DFT results

r²SCAN+rVV10 predicts that Sn in place of Nb at the 180° domain wall on (11-20) in R3c LiNbO3 (the Y wall, charge -1, defect at (0, 0, 0) of the non-polar parent's rhombohedral cell, one defect per 82 Å² of wall) (remark: not checked against measurements) has a total barrier to moving the same area of domain wall with no defect present of 0.212 eV.